Simulation summary

[r2SCAN+U] rhombohedral Pb2MnTeO6 (R3, #146): G = 34 GPa, modulus of elasticity = 92 GPa